Computed values

Cu4Al (#87) | MS-PBEl | enthalpy of formation: -0.19 eV per atom
CoNi2Zn (#123) | DFT-HSE06 (remark: doubtful: it includes the strain energy of another functional's geometry) | enthalpy of formation: -0.11 eV per atom